DFT results

BaO4W (110) surface (I41/amd), 5.7 Å thin film; DFT (r2SCAN); E_vac − E_VBM 7.33 eV
FeS, gold atom occupying an iron lattice site in a sheet, Au doping level: 25%; DFT (PBEsol); vacuum work function 4.56 eV